Computed values

When CaK6N8O24 (space group No. 160) is calculated with r2SCANh, the E_f is -1.0 eV atom⁻¹.
We ran HSE06 on Cs4PdSn4 (space group I222) and found that its theoretical minimum direct energy gap is 1.10 eV.